Simulation summary

Compound & Symmetry & Case & Functional & Result & experiment \\
\hline
MnIrCoGe & F$\bar{4}$3m, #216 & Sn at the Ge position (Sn$_{Ge}$), 12.5% Sn substitution & PBEsol & length of lattice vector a 5.910 Å; avg. dopant–NN distance (8 neighbors) 2.633 Å; relative variation of the volume per atom 1.500 % & - \\
IrSn$_2$(311) & Fm$\bar{3}$m, #225 & 5.7 Å thick & PBEsol & calculated VBM–CBM gap 0.00 eV & bulk IrSn2 (Fm-3m): band gap 0 eV (a metal, no gap) \\
NbV6Mo2 & - & (001) film, about 9 Å thick (on the ordered crystal's own axes), with Ta for the outermost V & HSE06 & workfunction 3.53 eV & - \\
HfPdNiAl & P-6m2 & (11-20) surface, 10.4 Å film & v2-sregTM & average DOS within approximately ±0.2 eV of the Fermi level 0.635 states/eV per atom & - \\